Calculated properties

We ran DFT-PBEsol on Zr₄V₃TaC₄N₄ in #156 and found that its crystallographic density Dx is 7.655 g/cm^3, its ⟨dNN⟩ is 2.172 Å, its lattice constant a is 5.984 Å, its c-axis lattice parameter is 5.615 Å, its average distance between Ta and its 6 nearest neighbours is 2.180 Å and its average distance between V and its 6 nearest neighbours is 2.139 Å.
We ran DFT-HSE06 on the neutral vacancy in germanium (Ge) in #164 (36-site supercell) and found that its computed HOMO-LUMO energy gap ΔEHL is 0.000 eV, its total spin magnetic moment of the cell is 0.000 Bohr magnetons and its largest local magnetic moment (spin contribution) is 0.000 Bohr magnetons.
When MnCuAs in #129 is calculated with MACE-MPA-0 (machine-learned potential) (remark: not the ground state), the volume is 14.7 Å^3/atom.
We ran DFT (LDA) on AlB₅N₆ in #8 and found that its computed band gap is 2.53 eV.
When the (110) fluorite-type CuAl₂ surface (8.2 Å thick film) is calculated with DFT-PBE, the specific surface energy is 1.28 J m-2.
We ran DFT-PBEsol on the (110) Ni₂CoFe surface in #99 (6.9 Å thick film) and found that its specific surface energy is 2.72 J m-2.
We ran DFT-PBEsol on carbon (C) in #141 (with -1% equibiaxial strain applied parallel to (001)) and found that its lattice constant a is 2.490 Å and its c-axis lattice parameter is 3.566 Å.
We ran DFT-PBE on the (100) SnPdCuAg surface in #31 (6.8 Å thick film) and found that its vacuum work function is 4.56 eV.
When the (110) Ru₂TaSc surface in #225 (6.7 Å thick film) is calculated with DFT (LDA), the vacuum work function is 4.17 eV.
When GaAl₃Cd₂Se₈ in #5 is calculated with DFT-r2SCAN, the computed band gap is 2.34 eV.
When the (110) TiZrN₂ surface in #123 (11.1 Å thick film) is calculated with PET-MAD-S 1.6 (machine-learned potential), the specific surface energy is 1.34 J m-2.
When the (101) Mn₂LaGe₂ surface in #139 (3.8 Å thick film) is calculated with DFT-PBEsol, the average DOS within approximately ±0.2 eV of the Fermi level is 0.864 states/eV per atom, the spin polarization near EF is -11.18 % and the largest local magnetic moment (spin contribution) is 2.986 Bohr magnetons.
We ran MACE-MPA-0 (machine-learned potential) on a neutral oxygen interstitial defect in FeB-type zirconium monosilicide (silicon-rich, 32 atoms/cell) and found that its formation energy E_f is -2.36 eV.
We ran r²SCAN+D3(BJ)-ATM on the (112̄0) ilmenite-type magnesium metastannate surface in #148 (10.7 Å thick film) and found that its specific surface energy is 1.92 J m-2.
When the (101̄0) B4 magnesium monoxide surface (11.4 Å thick film) is calculated with DFT-PBE, the ionisation energy is 5.20 eV. Measurements on MgO (Fm-3m) find an ionisation energy of 6.7 eV (MIES).
We ran SevenNet-l3i5+D3(BJ) (machine-learned potential) on a neutral oxygen monovacancy (4-fold site) in HAlO₂ in #36 (biaxially strained by +0.8% in the (010) plane, supercell of 32 atoms, pure-element chemical potentials) and found that its formation energy E_f is 7.85 eV.
When the (100) CoRuV₂Ge₂ surface in #31 (7.6 Å thick film) is calculated with DFT-PBEsol, the ⟨dNN⟩ is 2.303 Å, the film thickness (nucleus to nucleus) is 6.971 Å and the shortest interatomic distance d_min is 2.175 Å.
We ran DFT (LDA) on a two-dimensional structure of CrPSe₄ in #12 (1-layer) (remark: doubtful: it includes the strain energy of another functional's geometry) and found that its ΔHf is -0.16 eV per atom.
We ran DFT-PBEsol on TiSiN₂O in #8 and found that its average distance between Ti and its 4 nearest neighbours is 1.923 Å.
When magnesium metasilicate (MgSiO₃) in #12 is calculated with DFT-PBE, the ΔHf is -2.59 eV per atom. Experimentally, MgSiO3 (α1) has a formation enthalpy of -1548.9 kJ/mol, or -3.2107 eV/atom (298 K).
We ran r²SCAN+D4 on a neutral P-on-S antisite in Li3PS4 in I-42m (32-atom cell, from the pure elements) (remark: doubtful: it includes the strain energy of another functional's geometry) and found that its formation energy E_f is 2.75 eV.
We ran DFT-PBEsol on a vanadium-on-titanium substitution in TiHfC₂ in #123 (substitution level 1/8) and found that its substitution energy E_sub is 1.16 eV.
When Mo₃WTe₈ in #6 is calculated with SCAN, the average DOS within approximately ±0.4 eV of the Fermi level is 0.297 states/eV per atom.
We ran DFT-PBE on the (101) Pb₂Rh surface in #140 (6.6 Å thick film) and found that its average DOS within approximately ±0.2 eV of the Fermi level is 0.568 states/eV per atom.